Calculated properties

[RPA@r2SCAN] cubic CuNi4Y (No. 216): heat of formation = -0.28 eV per atom